Relaxed structures from a DFT study of a Si dangling bond (backed by one Ge, one O and one Si) near the interface of HfO2/SiO2 on Si0.75Ge0.25(001) strained to Si

They can include metastable forms and reference structures, such as a clean host or a free molecule. Learned potentials proposed many of the starting structures, and made any amorphous part.

A reaction's end (Ge22H5Hf33O131Si100, net moment 1 μB), relaxed in r2SCAN:
291
Lattice="10.8885 0 0 0 10.8885 0 1.0626 -0.3853 38.1647" pbc="T T T"
O 2.84 2.767 0.074
O 8.309 8.137 0.122
Si 4.046 3.865 0.22
Si 9.473 9.273 0.199
Si 1.592 1.751 0.324
Si 1.995 7.06 0.292
Si 4.066 9.391 0.272
Si 7.202 6.983 0.398
Si 7.5 1.804 0.484
Si 9.14 3.573 0.48
Ge 2.824 0.058 1.534
Si 0.241 8.14 1.494
Si 8.512 0.053 1.63
Si 5.674 2.776 1.602
Si 3.068 5.508 1.633
Ge 5.584 8.183 1.622
Ge 8.3 5.391 1.727
Ge 0.064 2.756 1.758
Si 4.29 1.377 2.929
Ge 1.554 4.213 2.987
Si 9.805 6.792 2.953
Si 1.516 9.524 2.962
Ge 7.015 9.616 2.96
Si 6.913 4.093 3.127
Si 4.333 6.808 3.102
Si 9.763 1.295 3.168
Ge 2.927 2.738 4.346
Ge 8.398 8.161 4.337
Si 5.609 0.043 4.362
Si 8.341 2.714 4.418
Si 0.199 5.508 4.422
Si 2.908 8.2 4.359
Si 0.254 -0.045 4.461
Si 5.646 5.472 4.505
Si 6.97 1.368 5.743
Si 1.562 6.854 5.742
Si 1.584 1.369 5.79
Si 4.253 4.104 5.774
Si 9.732 4.097 5.765
Si 7.037 6.832 5.811
Si 4.282 9.549 5.754
Si 9.734 9.52 5.764
Si 2.961 0.042 7.148
Ge 8.348 0.004 7.127
Si 0.204 2.733 7.145
Ge 5.604 2.714 7.134
Ge 2.901 5.483 7.147
Si 8.407 5.472 7.152
Ge 11.062 8.145 7.155
Si 5.653 8.197 7.151
Si 9.73 1.372 8.513
Si 1.539 4.104 8.532
Ge 6.997 4.119 8.518
Si 4.31 6.824 8.526
Ge 1.562 9.568 8.519
Si 4.286 1.362 8.575
Si 9.714 6.798 8.584
Si 7.001 9.535 8.554
Si 5.678 0.016 9.932
Si 11.031 -0.002 9.891
Ge 8.347 2.698 9.935
Si 2.942 2.788 9.882
Si 11.086 5.444 9.929
Si 5.633 5.472 9.914
Ge 2.951 8.179 9.934
Si 8.356 8.185 9.933
Si 1.546 1.387 11.112
Si 4.318 4.113 11.315
Si 9.695 4.109 11.268
Si 1.552 6.807 11.295
Si 6.967 6.834 11.275
Si 9.695 9.543 11.342
Si 4.35 9.552 11.293
Si 6.99 1.337 11.385
Ge 2.948 0.116 12.508
Ge 11.036 2.635 12.522
Si 2.98 5.527 12.634
Si 5.658 2.74 12.743
Ge 8.331 5.485 12.668
Si 11.1 8.182 12.67
Si 8.319 -0.038 12.788
Ge 5.654 8.168 12.759
Ge 1.564 4.059 13.813
Si 1.64 9.602 13.878
Si 9.747 1.312 14.061
Si 4.279 1.356 14.067
Si 7.002 4.104 14.131
Si 9.729 6.862 14.058
Si 4.062 6.774 14.389
Ge 7.01 9.515 14.355
Si 2.621 2.521 15.221
Si 10.942 5.216 15.159
Si 0.528 0.183 15.293
Si 8.725 2.99 15.312
H 3.19 6.034 15.402
Si 3.264 8.828 15.37
Si 5.053 10.457 15.402
Si 5.88 5.734 15.454
Si 8.258 7.843 15.63
O 1.549 1.388 15.723
O 9.851 4.118 15.771
O 7.099 6.732 15.881
O 1.077 5.889 16.241
O 3.037 3.306 16.579
O 8.167 2.242 16.656
O 11.162 10.272 16.714
H 5.31 0.006 16.805
O 2.482 8.73 16.845
O 5.219 5.343 16.891
H 0.751 6.351 17.017
O 8.883 8.077 17.141
Si 1.255 9.397 17.686
Si 2.583 3.379 18.127
Si 7.866 2.691 18.179
O 6.447 3.464 18.168
O 10.05 5.92 18.188
O 1.056 3.948 18.294
Si 5.325 4.616 18.312
O 11.217 8.233 18.346
Si 9.764 7.512 18.386
O 2.685 1.895 18.744
O 9.213 3.477 18.671
O 3.816 4.223 18.795
Si 10.496 4.481 18.844
O 1.901 10.274 18.878
O 7.538 1.417 19.092
O 5.952 5.562 19.472
Si 2.05 0.775 19.7
O 9.003 7.753 19.818
O 11.444 1.314 20.071
O 6.683 10.043 20.152
Si 7.551 0.516 20.419
O 10.706 4.744 20.412
O 9.141 0.226 20.661
O 2.918 0.577 21.044
Si 6.383 5.172 20.986
Si 10.398 1.031 21.245
O 7.824 4.512 21.267
Si 9.191 7.989 21.419
Hf 5.996 8.782 21.482
O 5.274 4.143 21.61
O 6.383 6.647 21.687
O 7.061 1.21 21.788
O 3.244 5.747 21.835
O 10.36 8.949 21.78
Hf 9.706 4.453 22.022
O 10.029 2.408 22.093
O 4.144 8.217 22.05
O 7.849 8.563 22.242
O 2.835 3.135 22.339
O 9.314 6.572 22.257
O 1.545 7.688 22.323
Si 3.877 4.353 22.363
O 11.078 0.28 22.513
Si 3.008 7.174 22.542
O 5.394 10.263 22.737
Hf 3.133 1.027 22.957
O 11.288 4.812 23.325
Hf 0.696 9.227 23.305
Hf 7.576 6.628 23.513
O 2.589 9.944 23.459
Hf 6.573 0.845 23.684
O 4.893 1.945 23.741
O 1.589 1.808 23.923
O 3.834 4.587 24.021
O 6.464 4.995 23.988
Hf 10.434 1.53 24.14
O 8.855 4.856 24.127
O 8.403 1.968 24.17
O 3.343 7.196 24.216
O 5.875 7.606 24.214
Hf 4.438 9.186 24.294
Hf 1.84 3.823 24.35
O 11.462 7.818 24.836
Hf 10.427 6.025 24.91
O 10.63 10.585 24.902
O 8.729 7.445 24.961
O 6.218 10.143 25.049
O 3.711 0.327 25.226
Hf 7.495 3.593 25.181
Hf 5.033 5.911 25.153
O 10.99 3.068 25.432
O 1.375 5.471 25.646
O 6.572 1.663 25.703
Hf 4.535 2.187 25.882
O 2.712 3.003 26.074
O 5.582 4 26.1
Hf 2.156 7.308 26.182
O 3.714 8.765 26.198
O 6.696 6.26 26.489
O 3.757 6.013 26.677
O 8.596 9.758 26.688
O 9.783 5.982 26.782
Hf 6.814 -0.255 26.915
O 1.448 0.763 27.012
Hf 8.292 7.576 26.954
O 1.277 9.109 27.037
Hf 10.515 10.405 26.958
O 7.991 3.745 27.071
Hf 3.014 10.465 27.072
O 9.915 1.438 27.192
Hf 0.934 2.703 27.328
O 4.686 0.883 27.516
O 6.485 8.807 27.716
Hf 6.504 4.904 28.058
O 1.945 6.896 28.241
O 9.968 7.936 28.187
O 7.259 1.121 28.35
O 10.382 3.899 28.368
Hf 8.87 2.48 28.54
O 2.232 3.782 28.487
O 4.897 3.661 28.622
Hf 3.376 5.459 28.661
O 8.016 6.162 28.716
Hf 9.947 5.84 28.919
O 5.22 6.378 29.013
O 2.764 9.712 29.033
O 10.613 10.323 29.039
Hf 0.829 8.498 29.144
Hf 5.591 1.869 29.364
O 0.917 1.854 29.507
Hf 5.758 8.318 29.549
O 7.292 3.455 29.564
O 5.405 10.475 29.822
O 3.722 1.496 30.056
O 11.063 6.922 30.277
O 9.27 1.867 30.435
Hf 2.349 2.955 30.364
O 2.9 5.099 30.546
O 7.376 8.194 30.524
Hf 10.892 0.477 30.748
Hf 3.603 10.352 30.683
O 9.528 4.655 30.895
O 4.395 8.458 31.048
O 0.908 9.348 31.051
O 5.842 2.492 31.396
Hf 7.92 3.229 31.555
O 1.939 0.843 31.76
O 1.043 3.674 31.812
Si 10.565 4.49 32.114
Si 7.7 8.39 32.094
O 3.489 3.363 32.233
O 7.061 4.916 32.223
Hf 11.153 7.854 32.303
O 9.87 0.08 32.437
O 2.381 7.198 32.419
O 9.16 7.827 32.362
O 7.451 9.937 32.466
Hf 2.502 5.169 32.62
Si 4.823 2.586 32.671
O 7.793 1.69 32.787
O 11.222 5.798 32.784
O 6.487 7.576 32.907
O 3.201 9.822 32.859
O 4.254 1.1 33.039
Si 8.396 0.231 33.078
Si 2.739 0.461 33.148
O 4.711 5.928 33.095
Hf 4.042 7.936 33.118
O 9.738 3.571 33.208
Si 6.361 5.923 33.24
O 5.432 3.307 34.001
O 11.187 8.712 34.09
O 1.912 0.767 34.463
O 2.426 5.173 34.58
O 8.248 0.046 34.701
O 7.173 5.824 34.652
Si 9.962 3.419 34.871
O 3.403 7.588 34.974
O 11.492 2.872 35.203
O 8.771 2.49 35.41
O 9.624 4.899 35.41
O 9.247 7.456 35.391
O 3.474 2.532 35.475
Si 5.101 2.785 35.528
Si 10.745 8.125 35.519
Si 1.941 1.952 35.581
Si 8.476 6.047 35.608
Si 2.425 6.427 35.599
Si 7.789 1.222 35.709
O 6.177 1.549 35.663
O 11.806 6.959 35.878
O 5.437 3.782 36.776
O 10.806 9.201 36.765
O 1.846 1.263 37.043
O 2.833 5.852 37.067
O 7.862 5.971 37.109
O 8.112 0.757 37.212
H 5.781 9.578 37.229
H 10.702 3.624 37.327
O 4.013 7.908 37.962

A reaction's end (Ge22H5Hf33O131Si100, net moment 1 μB), relaxed in r2SCAN:
291
Lattice="10.8885 0 0 0 10.8885 0 1.0626 -0.3853 38.1647" pbc="T T T"
O 2.843 2.776 0.073
O 8.313 8.146 0.121
Si 4.05 3.872 0.227
Si 9.478 9.281 0.206
Si 1.597 1.759 0.334
Si 2.001 7.07 0.303
Si 4.07 9.401 0.286
Si 7.208 6.992 0.407
Si 7.505 1.814 0.496
Si 9.144 3.585 0.492
Ge 2.829 0.07 1.55
Si 0.245 8.152 1.507
Si 8.517 0.063 1.642
Si 5.678 2.787 1.615
Si 3.074 5.518 1.644
Ge 5.59 8.193 1.634
Ge 8.306 5.404 1.741
Ge 0.07 2.768 1.769
Si 4.295 1.39 2.947
Ge 1.56 4.224 3.003
Si 9.81 6.806 2.971
Si 1.52 9.537 2.978
Ge 7.021 9.627 2.976
Si 6.917 4.106 3.141
Si 4.338 6.819 3.116
Si 9.769 1.308 3.18
Si 5.616 0.057 4.38
Si 8.348 2.729 4.433
Ge 2.934 2.752 4.367
Si 0.206 5.523 4.441
Si 2.915 8.215 4.375
Ge 8.404 8.176 4.358
Si 0.26 -0.029 4.477
Si 5.652 5.487 4.522
Si 1.588 1.384 5.813
Si 6.978 1.384 5.761
Si 4.26 4.122 5.795
Si 9.737 4.115 5.786
Si 7.042 6.846 5.833
Si 1.571 6.87 5.763
Si 9.742 9.538 5.785
Si 4.287 9.565 5.776
Ge 8.358 0.023 7.146
Si 2.968 0.059 7.173
Ge 5.614 2.733 7.153
Si 0.21 2.753 7.166
Ge 2.911 5.502 7.172
Si 8.412 5.49 7.178
Si 5.658 8.213 7.174
Ge 11.071 8.163 7.175
Si 9.735 1.396 8.534
Ge 7 4.14 8.547
Ge 1.57 9.582 8.547
Si 4.296 1.386 8.595
Si 1.546 4.126 8.556
Si 4.321 6.839 8.56
Si 9.722 6.82 8.607
Si 7.007 9.557 8.569
Si 5.689 0.043 9.942
Si 11.034 0.021 9.903
Si 2.957 2.816 9.901
Si 11.095 5.47 9.949
Si 8.362 8.21 9.946
Ge 8.352 2.72 9.961
Si 5.642 5.488 9.954
Ge 2.966 8.198 9.965
Si 1.563 1.404 11.116
Si 9.704 4.14 11.286
Si 1.557 6.827 11.329
Si 6.991 6.856 11.299
Si 4.379 9.576 11.306
Si 6.994 1.358 11.41
Si 4.326 4.124 11.365
Si 9.68 9.588 11.353
Ge 2.97 0.136 12.501
Ge 11.043 2.648 12.502
Ge 8.344 5.497 12.689
Si 2.989 5.553 12.681
Si 11.094 8.231 12.656
Si 8.325 -0.003 12.811
Si 5.662 2.747 12.78
Ge 5.676 8.206 12.758
Ge 1.586 4.044 13.814
Si 1.639 9.64 13.857
Si 4.273 1.349 14.097
Si 9.763 1.353 14.06
Si 9.717 6.943 14.065
Si 6.998 4.133 14.164
Si 4.223 6.923 14.184
Ge 7.008 9.55 14.367
Si 10.892 5.224 15.018
Si 2.621 2.509 15.225
Si 0.526 0.207 15.274
Si 8.743 3.029 15.303
Si 3.217 8.761 15.313
Si 5.831 5.766 15.434
Si 4.993 10.41 15.404
Si 8.214 7.868 15.632
O 1.536 1.406 15.766
O 9.875 4.18 15.793
O 7.04 6.77 15.897
O 1.082 5.931 16.304
H 1.412 6.859 16.43
O 3.026 3.337 16.577
O 8.219 2.257 16.652
O 2.268 8.45 16.737
O 11.141 10.26 16.68
H 5.255 -0.057 16.812
O 5.131 5.374 16.866
H 1.227 5.354 17.106
O 8.848 8.089 17.146
Si 1.207 9.355 17.637
Si 2.605 3.393 18.127
O 6.49 3.525 18.108
Si 7.886 2.708 18.162
O 1.101 4.142 18.204
O 10.007 5.938 18.215
Si 5.338 4.645 18.279
Si 9.716 7.529 18.394
O 11.149 8.289 18.412
O 9.254 3.464 18.672
O 2 10.255 18.73
O 2.589 1.932 18.76
O 3.846 4.205 18.801
Si 10.479 4.52 18.857
O 7.52 1.456 19.092
O 5.952 5.584 19.449
Si 2.03 0.713 19.649
O 8.939 7.756 19.822
O 11.394 1.162 20.01
O 6.634 10.063 20.139
Si 7.507 0.533 20.408
O 10.752 4.713 20.417
O 9.082 0.199 20.671
O 2.892 0.533 20.997
Si 6.391 5.177 20.959
Si 10.368 0.981 21.223
O 7.834 4.507 21.216
Si 9.169 7.984 21.416
Hf 5.988 8.779 21.469
O 5.285 4.145 21.584
O 6.393 6.643 21.675
O 7.015 1.233 21.772
O 3.242 5.731 21.817
O 10.359 8.925 21.762
O 10.035 2.387 22.042
Hf 9.7 4.431 22.013
O 4.143 8.2 22.028
O 9.299 6.56 22.242
O 7.838 8.571 22.247
O 2.854 3.111 22.297
Si 3.885 4.339 22.339
O 1.545 7.671 22.309
O 11.053 0.254 22.501
Si 3.009 7.158 22.528
O 5.376 10.258 22.727
Hf 3.136 1.006 22.913
O 11.285 4.787 23.308
Hf 0.693 9.205 23.292
O 2.584 9.932 23.436
Hf 7.569 6.622 23.51
Hf 6.568 0.833 23.672
O 4.882 1.925 23.73
O 1.595 1.791 23.882
O 3.834 4.569 23.998
O 6.465 4.984 23.976
Hf 10.437 1.511 24.122
O 8.408 1.955 24.145
O 8.856 4.837 24.107
O 3.342 7.181 24.202
O 5.868 7.593 24.208
Hf 1.843 3.803 24.332
Hf 4.432 9.177 24.291
O 11.46 7.801 24.824
Hf 10.425 6.007 24.9
O 10.639 10.577 24.896
O 8.731 7.43 24.953
O 6.218 10.13 25.038
Hf 5.029 5.893 25.143
O 3.71 0.301 25.217
Hf 7.493 3.577 25.171
O 10.999 3.042 25.415
O 1.376 5.452 25.626
O 6.574 1.652 25.682
Hf 4.53 2.166 25.867
O 2.712 2.986 26.055
O 5.577 3.982 26.084
Hf 2.153 7.29 26.175
O 3.71 8.745 26.19
O 6.697 6.245 26.476
O 3.754 5.995 26.666
O 8.599 9.747 26.678
O 9.788 5.97 26.771
Hf 6.815 -0.267 26.906
Hf 8.294 7.564 26.948
O 1.453 0.75 27.01
O 1.277 9.095 27.029
Hf 10.518 10.395 26.955
O 7.99 3.732 27.059
Hf 3.015 10.447 27.068
O 9.92 1.428 27.189
Hf 0.937 2.69 27.322
O 4.689 0.869 27.503
O 6.488 8.797 27.71
Hf 6.507 4.894 28.051
O 1.943 6.879 28.231
O 9.969 7.923 28.178
O 7.259 1.114 28.336
O 10.385 3.89 28.357
Hf 8.873 2.47 28.536
O 2.239 3.766 28.477
O 4.902 3.654 28.616
Hf 3.38 5.446 28.658
O 8.019 6.152 28.705
Hf 9.952 5.83 28.916
O 5.223 6.37 29.003
O 2.768 9.698 29.029
O 10.615 10.311 29.034
Hf 0.831 8.488 29.141
Hf 5.594 1.86 29.361
O 0.918 1.846 29.503
Hf 5.761 8.311 29.547
O 7.298 3.449 29.557
O 5.408 10.469 29.816
O 3.724 1.488 30.047
O 11.066 6.913 30.271
O 9.272 1.857 30.428
Hf 2.35 2.947 30.362
O 2.898 5.09 30.539
O 7.379 8.189 30.522
Hf 10.895 0.468 30.747
Hf 3.605 10.345 30.681
O 9.535 4.647 30.888
O 4.4 8.453 31.044
O 0.911 9.34 31.046
O 5.845 2.487 31.391
Hf 7.923 3.224 31.554
O 1.942 0.838 31.755
O 1.047 3.666 31.811
Si 10.57 4.484 32.112
Si 7.706 8.384 32.093
O 3.496 3.359 32.227
O 7.066 4.91 32.224
Hf 11.159 7.849 32.308
O 9.875 0.077 32.436
O 2.388 7.191 32.416
O 9.167 7.82 32.354
O 7.459 9.931 32.469
Hf 2.508 5.163 32.623
Si 4.828 2.581 32.67
O 7.797 1.684 32.78
O 11.229 5.793 32.779
O 6.492 7.57 32.905
O 3.203 9.818 32.853
O 4.258 1.094 33.03
Si 8.401 0.227 33.082
Si 2.743 0.457 33.147
O 4.717 5.923 33.094
Hf 4.048 7.931 33.121
O 9.741 3.57 33.206
Si 6.367 5.917 33.243
O 5.437 3.302 34
O 11.188 8.71 34.089
O 1.919 0.766 34.462
O 2.432 5.177 34.582
O 8.253 0.048 34.704
O 7.179 5.822 34.654
Si 9.967 3.42 34.872
O 3.408 7.588 34.972
O 11.497 2.871 35.199
O 8.774 2.492 35.405
O 9.63 4.901 35.407
O 9.25 7.457 35.389
O 3.479 2.531 35.47
Si 5.106 2.785 35.532
Si 10.748 8.127 35.524
Si 1.947 1.951 35.584
Si 8.482 6.048 35.615
Si 2.43 6.429 35.606
Si 7.795 1.224 35.716
O 6.182 1.549 35.662
O 11.81 6.959 35.873
O 5.442 3.783 36.778
O 10.813 9.203 36.768
O 1.853 1.266 37.047
O 2.839 5.862 37.074
O 7.871 5.975 37.115
O 8.121 0.767 37.219
H 5.782 9.589 37.242
H 10.7 3.632 37.335
O 4.017 7.918 37.97

A reaction's end (Ge22H5Hf33O131Si100, net moment 1 μB), relaxed in r2SCAN:
291
Lattice="10.8885 0 0 0 10.8885 0 1.0626 -0.3853 38.1647" pbc="T T T"
O 2.839 2.765 0.072
O 8.309 8.133 0.122
Si 4.044 3.862 0.23
Si 9.472 9.271 0.209
Si 1.591 1.748 0.332
Si 1.994 7.06 0.304
Si 4.065 9.389 0.288
Si 7.202 6.981 0.409
Si 7.497 1.803 0.497
Si 9.137 3.571 0.493
Ge 2.822 0.057 1.549
Si 0.239 8.139 1.508
Si 8.509 0.05 1.642
Si 5.671 2.774 1.616
Si 3.066 5.506 1.644
Ge 5.584 8.18 1.636
Ge 8.298 5.391 1.741
Ge 0.063 2.754 1.768
Si 4.288 1.376 2.947
Ge 1.554 4.209 3.001
Si 9.803 6.79 2.97
Si 1.515 9.523 2.978
Ge 7.015 9.612 2.977
Si 6.91 4.091 3.142
Si 4.332 6.805 3.116
Si 9.763 1.292 3.18
Si 5.609 0.041 4.379
Ge 2.926 2.737 4.366
Si 8.342 2.712 4.432
Si 0.199 5.505 4.437
Si 2.908 8.199 4.375
Ge 8.398 8.16 4.357
Si 0.253 -0.046 4.477
Si 5.645 5.472 4.522
Si 1.582 1.367 5.812
Si 6.971 1.366 5.76
Si 4.252 4.106 5.795
Si 9.732 4.095 5.783
Si 1.563 6.85 5.758
Si 7.036 6.829 5.832
Si 4.282 9.549 5.774
Si 9.736 9.52 5.785
Ge 8.35 0.003 7.146
Ge 5.605 2.714 7.148
Si 2.963 0.042 7.169
Si 0.203 2.734 7.166
Ge 2.901 5.485 7.171
Si 8.408 5.47 7.172
Ge 11.064 8.14 7.171
Si 5.652 8.196 7.172
Si 9.73 1.372 8.534
Ge 6.995 4.118 8.537
Ge 1.567 9.559 8.536
Si 4.29 1.367 8.594
Si 1.537 4.106 8.555
Si 4.312 6.825 8.556
Si 9.718 6.794 8.603
Si 7.002 9.536 8.571
Si 5.683 0.025 9.941
Si 11.031 -0.011 9.893
Si 2.947 2.795 9.899
Si 5.633 5.467 9.935
Si 8.358 8.181 9.941
Ge 8.343 2.698 9.954
Si 11.088 5.448 9.951
Ge 2.962 8.187 9.965
Si 1.561 1.366 11.107
Si 4.323 4.111 11.349
Si 9.688 4.117 11.283
Si 1.553 6.813 11.325
Si 6.974 6.831 11.285
Si 9.688 9.548 11.346
Si 4.374 9.568 11.312
Si 6.99 1.335 11.41
Ge 2.963 0.123 12.521
Ge 11.018 2.597 12.477
Ge 8.316 5.469 12.68
Si 3.002 5.551 12.663
Ge 5.674 8.184 12.747
Si 11.096 8.202 12.669
Si 8.33 -0.043 12.79
Si 5.649 2.732 12.766
Ge 1.596 4.003 13.733
Si 1.646 9.608 13.88
Si 9.762 1.295 14.055
Si 4.28 1.351 14.111
Si 9.705 6.892 14.051
Si 6.975 4.102 14.165
Si 4.227 6.917 14.19
Ge 7.026 9.515 14.352
Si 10.851 5.118 14.923
Si 2.609 2.525 15.213
Si 0.545 0.189 15.292
Si 8.707 2.952 15.284
Si 3.257 8.776 15.34
Si 5.827 5.755 15.438
Si 5.04 10.413 15.387
Si 8.231 7.827 15.629
O 9.852 4.091 15.736
O 1.539 1.413 15.757
O 7.051 6.737 15.916
O 1.034 5.815 16.219
H 1.805 5.241 16.4
O 2.898 3.45 16.555
O 8.222 2.209 16.666
O 11.194 10.271 16.717
H 5.309 -0.062 16.797
O 2.464 8.633 16.823
O 5.095 5.39 16.866
H 0.516 5.972 17.07
O 8.892 8.039 17.141
Si 1.286 9.379 17.667
O 6.479 3.539 18.038
Si 2.595 3.353 18.145
O 10.216 5.935 18.121
Si 7.87 2.722 18.151
O 1.083 3.967 18.345
Si 5.324 4.643 18.267
Si 9.797 7.522 18.376
O 11.217 8.281 18.388
O 2.704 1.855 18.689
O 9.211 3.528 18.659
O 3.845 4.175 18.793
Si 10.508 4.485 18.878
O 1.977 10.245 18.85
O 7.485 1.512 19.127
O 5.949 5.563 19.447
Si 2.087 0.74 19.678
O 9.019 7.668 19.808
O 0.592 1.285 20.048
O 6.686 10.07 20.133
Si 7.554 0.543 20.407
O 10.681 4.792 20.43
O 9.151 0.249 20.585
O 2.954 0.579 21.024
Si 6.374 5.183 20.968
Si 10.41 1.026 21.209
O 7.814 4.52 21.25
Si 9.197 7.967 21.404
Hf 5.997 8.801 21.461
O 5.27 4.15 21.593
O 6.376 6.656 21.668
O 10.361 8.943 21.744
O 7.097 1.2 21.802
O 3.244 5.751 21.819
O 10.038 2.407 22.049
Hf 9.68 4.441 22.04
O 4.148 8.224 22.033
O 7.852 8.561 22.208
O 2.84 3.135 22.322
O 9.316 6.57 22.271
O 1.548 7.692 22.302
Si 3.876 4.358 22.352
O 11.059 0.271 22.489
Si 3.012 7.18 22.526
O 5.398 10.269 22.729
Hf 3.144 1.03 22.945
O 11.28 4.801 23.318
Hf 0.693 9.224 23.281
O 2.584 9.948 23.438
Hf 7.564 6.636 23.505
Hf 6.58 0.844 23.689
O 4.899 1.947 23.734
O 1.588 1.805 23.895
O 3.829 4.593 24.009
O 6.46 5.001 23.978
Hf 10.436 1.526 24.121
O 8.849 4.854 24.117
O 8.409 1.982 24.16
O 3.341 7.201 24.2
O 5.87 7.611 24.207
Hf 1.837 3.82 24.343
Hf 4.434 9.19 24.284
O 11.458 7.821 24.816
Hf 10.421 6.03 24.897
O 10.629 10.588 24.889
O 8.72 7.447 24.953
O 6.217 10.144 25.046
Hf 5.029 5.913 25.147
O 3.71 0.326 25.21
Hf 7.49 3.596 25.18
O 10.994 3.055 25.421
O 1.37 5.473 25.63
O 6.577 1.665 25.698
Hf 4.534 2.184 25.879
O 2.712 2.999 26.061
O 5.575 3.999 26.086
Hf 2.15 7.308 26.172
O 3.709 8.764 26.184
O 6.693 6.257 26.481
O 3.75 6.014 26.667
O 8.595 9.759 26.682
O 9.782 5.986 26.769
Hf 6.81 -0.256 26.917
O 1.448 0.761 27.002
Hf 8.289 7.576 26.951
O 1.274 9.107 27.026
Hf 10.514 10.407 26.952
O 7.987 3.747 27.066
Hf 3.012 10.461 27.065
O 9.916 1.438 27.193
Hf 0.932 2.7 27.325
O 4.686 0.875 27.505
O 6.485 8.805 27.714
Hf 6.503 4.905 28.057
O 1.941 6.895 28.23
O 9.965 7.935 28.181
O 7.258 1.123 28.346
O 10.382 3.902 28.358
Hf 8.87 2.482 28.54
O 2.234 3.779 28.478
O 4.899 3.658 28.613
Hf 3.372 5.459 28.656
O 8.015 6.164 28.708
Hf 9.948 5.841 28.916
O 5.217 6.377 29.005
O 2.763 9.712 29.025
O 10.614 10.322 29.031
Hf 0.826 8.499 29.14
Hf 5.592 1.87 29.367
O 0.917 1.855 29.5
O 7.293 3.458 29.562
Hf 5.756 8.319 29.55
O 5.404 10.476 29.817
O 3.72 1.497 30.048
O 11.063 6.922 30.27
O 9.272 1.868 30.43
Hf 2.348 2.958 30.361
O 2.897 5.099 30.538
O 7.373 8.193 30.524
Hf 10.892 0.477 30.745
Hf 3.6 10.353 30.68
O 9.53 4.657 30.889
O 4.392 8.46 31.044
O 0.908 9.348 31.045
O 5.841 2.494 31.394
Hf 7.921 3.233 31.558
O 1.938 0.846 31.754
O 1.043 3.675 31.809
Si 10.566 4.492 32.112
Si 7.701 8.39 32.095
O 3.492 3.367 32.227
O 7.06 4.918 32.224
Hf 11.155 7.857 32.308
O 9.871 0.08 32.432
O 2.383 7.199 32.417
O 9.162 7.826 32.355
O 7.454 9.937 32.466
Hf 2.504 5.171 32.623
Si 4.823 2.588 32.672
O 7.795 1.689 32.779
O 11.224 5.801 32.779
O 6.487 7.577 32.908
O 3.197 9.824 32.853
O 4.252 1.1 33.029
Si 8.398 0.231 33.08
Si 2.737 0.464 33.146
O 4.711 5.931 33.093
Hf 4.041 7.939 33.124
O 9.738 3.575 33.205
Si 6.361 5.924 33.244
O 5.431 3.307 34.003
O 11.181 8.713 34.091
O 1.911 0.77 34.46
O 2.428 5.178 34.58
O 8.251 0.05 34.701
O 7.172 5.825 34.655
Si 9.963 3.421 34.873
O 3.401 7.59 34.973
O 11.492 2.873 35.2
O 8.769 2.492 35.404
O 9.624 4.902 35.408
O 9.244 7.457 35.39
O 3.474 2.531 35.471
Si 5.101 2.784 35.534
Si 10.742 8.127 35.525
Si 1.941 1.952 35.585
Si 8.475 6.048 35.616
Si 2.424 6.428 35.606
Si 7.791 1.224 35.715
O 6.178 1.548 35.658
O 11.803 6.958 35.871
O 5.437 3.778 36.782
O 10.807 9.198 36.772
O 1.847 1.262 37.044
O 2.831 5.856 37.072
O 7.863 5.97 37.115
O 8.115 0.762 37.216
H 5.779 9.577 37.244
H 10.691 3.617 37.335
O 4.013 7.907 37.971
